First-principles data

r2SCAN on HSE06 geometries gives Os on Si's site in 4H-SiC (P63mc) (4H polytype, charge +2, spin 1, on the quasi-cubic site of Si, about C3v symmetry, nucleus: C with 3 Si at 1.92 to 1.94 Å and 1 Os at 1.94 Å, 1.94 Å from the atom with the most spin, mean of 3 alike) (remark: in a test radical the isotropic part was over 25% off the all-electron value) an A_iso(¹³C) of -3.90 MHz and an anisotropic ¹³C HFC A_aniso (A∥ = A_iso + 2A_aniso) of -1.69 MHz.
PBEsol gives the band of the bend of OH bonded to Ga and In (mixed with the bend of OH bonded to two Zn; the 3rd highest in wavenumber of 3 such; one mode per cell) at the reacting site after the step O-H* + AlMe3 → O-AlMe2* + CH4 on amorphous InGaZnO4 with 6.9 OH per nm² (1.2 nm² cell) (remark: such values missed their lab check in r2SCAN+rVV10; one small patch, and a learned potential made the glass; the product may have lower forms) a band position (harmonic approximation) of 739 cm-1.
optB88-vdW//rev-vdW-DF2 gives the reaction Ta(NH2)Cp(CO)3* → TaCp(CO)3* + NH2* on N-terminated ε-TaN(10-11) (remark: the same calculation in rev-vdW-DF2 missed its lab check) an activation barrier relative to the adsorbed reactant of 0.00 eV.
LDA on rescaled PBEsol geometries predicts that the close-packed ledge of type A, with a fourfold microfacet, on (111)-oriented surfaces of CoSi2 (fluorite structure, unreconstructed, single-layer step) (remark: the same calculation in r2SCAN+rVV10 missed its lab check) has a ratio of this step's formation energy per length to that of the close-packed B-type step with a triangular microfacet of 1.27 and a line energy of an isolated step (extrapolated from terraces 5.4 to 15.2 Å wide) of 227.8 meV/Å.